Simulation summary

compound; space group; functional; largest atom-resolved magnetic moment [μB]; magnetization [T]; energy of the lowest non-ferromagnetic order relative to the ferromagnetic state [meV per magnetic atom]
CuNiFeSnO₅; Pmn2₁; r2SCAN+U; 3.73; 0.00; -144